Calculated properties

r2SCAN run on ScAgZn2 (space group Fm-3m), (110) surface plane, 4.5-Å-thick slab finished: density of states within about 0.2 eV of the Fermi level = 0.574 states/eV per atom
PBEsol run on Ta3NbNi4 (space group I4mm) finished: density of states within about 0.4 eV of the Fermi level = 0.588 states/eV per atom, shear modulus (Hill average) = 82.97 GPa, Young's modulus (Hill average) = 221.7 GPa, highest zone-centre vibration of the computed cell = 234.4 cm⁻¹, energy of mixing from TaNi and NbNi in the P4/nmm structure = 0.088 meV/atom, Poisson's ratio (Hill average) = 0.336
r2SCAN+SOC run on Ta4CoP (space group I422), C_P, site fraction 1/4 finished: substitution energy = 2.93 eV
LDA run on RhNi3Si2 (space group Pmc2_1), (010) surface plane, 13.8-Å-thick slab (remark: doubtful: it includes the strain energy of another functional's geometry) finished: surface energy = 2.74 J/m²
r2SCANh run on kyanite (Al2SiO5), Sn_Si (site 2 of 2), site fraction 1/4 finished: calculated widest gap near the Fermi level = 5.791 eV, calculated gap between filled and empty levels = 5.791 eV [experimental value: undoped Al2SiO5 (kyanite, P-1): band gap = 9.4 eV (300 K, normal-incidence specular reflectance)]
PBEsol run on Co3B (space group Pnma), (100) surface, 5.1 Å film finished: net magnetic moment = 0.93 μB per atom
Stillinger-Weber (force field) run on Hg2Zn3Se2STe2 (space group Cm) finished: volume = 26.3 Å³ per atom
PBEsol+DMFT run on CoCuSn4 (space group R-3m) finished: largest lasting moment of a d shell in the paramagnet = 0.114 μB, largest instantaneous moment of a d shell = 1.346 μB, mass enhancement of the quasiparticles = 1.175
r2SCAN run on Nb2Ni2GeSi (space group Pmc2_1), (010) surface plane, 7.1-Å-thick slab finished: mean distance to the nearest neighbour = 2.405 Å, distance between the film's outermost nuclei = 5.831 Å, shortest distance between two atoms = 2.273 Å
HLE16 run on Li2BrI (space group Cm), (010) surface plane, 10.8-Å-thick slab finished: electron affinity = 1.75 eV
vdW-DF run on MoBr4 (space group C2/m) finished: volume = 30.6 Å³ per atom
PBEsol run on cubic BaSi2, Be_Si, doped with 6.25% beryllium (remark: doubtful: the moment doesn't fit the electron count, so bands are partly filled on this k-mesh) finished: net spin moment of the cell = 0.889 μB, largest spin moment on one atom = 0.108 μB
HSE06 run on Ti5AlPb2 (space group I4/mcm), (101) surface plane, 9.3-Å-thick slab finished: work function = 3.86 eV
AM05 run on ZrF4 (space group Ccce), two-dimensional crystal, 1L nanosheet finished: ionization potential = 9.73 eV
r2SCAN run on Gd2S3-type Sc2O3 finished: bulk modulus = 181 GPa [experimental value: Sc2O3 (Ia-3): bulk modulus = 154 GPa]
WC run on Ba3ZrFe2O9 (space group P-3m1), K_Ba (site 2 of 2), site fraction 1/9 (remark: doubtful: the cells may differ in a second way, such as a distortion that only some of them made, so their differences needn't come from the stated change) finished: largest spin moment on one atom = 3.763 μB